## TiN(100) (clean surface), MoO2Cl2 adsorbed on a full inhibitor layer of CF3COOH (bound by CF3COOH → C2O2F3* + ½ H2; 5.6 per nm²), less one molecule per cell,, in-plane cell area 1.78 nm²
transition-state theory on rev-vdW-DF2//r2SCAN+rVV10 results
remark: not checked against measurements; with estimated vibrations
Arrhenius activation energy for molecular desorption (400 °C): 1.23 eV
log10 k_des (k_des in s⁻¹) for desorption of the intact molecule at 250 °C: 7.3
log10 k_des (k_des in s⁻¹) for desorption of the intact molecule at 400 °C: 9.9
log10 k_des (k_des in s⁻¹) for desorption of the intact molecule at 550 °C: 11.6

## thermal ALD of CoAl on Al/Co-terminated CoAl(110) from Co(EtCp)2, then AlCl3, then H2, doses: 10 Pa for 2 s then 100 Pa for 10 s then 100 Pa for 10 s, with 5 s purges
a mean-field microkinetic model on optB88-vdW//rev-vdW-DF2 (worse than guessing on published processes) results
remark: this model missed its lab check; the model has no sink for the precursor's carbon, so any that stays limits growth; no growth of CoAl; that may be false, as this functional puts deposition too far uphill
net number of Al atoms deposited per unit area per cycle at 200 °C: 0.00 atoms/nm²
net number of Co atoms deposited per unit area per cycle at 200 °C: 0.00 atoms/nm²
net number of Al atoms deposited per unit area per cycle at 300 °C: 0.00 atoms/nm²
net number of Co atoms deposited per unit area per cycle at 300 °C: 0.00 atoms/nm²